DFT results

According to r²SCAN, ReMoS₂Se₂ in P3m1 has a density of states within about 0.2 eV of the Fermi energy of 0.474 states/eV per atom.